First-principles data

## single P adatom on the Fe(100) surface
RPBE results
distance to the nearest Fe atom (at the easiest hop's saddle): 2.13 Å
height above the clean surface's outermost atom (at the easiest hop's saddle): 0.80 Å
Bader charge (at the easiest hop's saddle): -0.66 e
magnitude of its Hirshfeld spin moment (at the easiest hop's saddle): 0.08 μB